DFT results

The (101) surface of Ta5Fe (P4/mmm) (12.1 Å film) was studied in r2SCAN+rVV10, where its surface formation energy equals 3.22 J m⁻². Within r2SCAN, the (10-10) face of Pd₂Ag₇ (P-31m) (8.5 Å film) is found to have a surface formation energy of 1.27 J m⁻². Within PET-OMat-S (machine-learned potential), the (100) face of Ti₂Co₂Pd (P4/mbm) (10.1 Å film) is found to have a surface formation energy of 1.96 J m⁻². The (010) face of TiSi2-type RuAl₂ (8.0 Å film) was studied in MACE-MPA-0 (machine-learned potential), where its surface formation energy equals 1.96 J m⁻².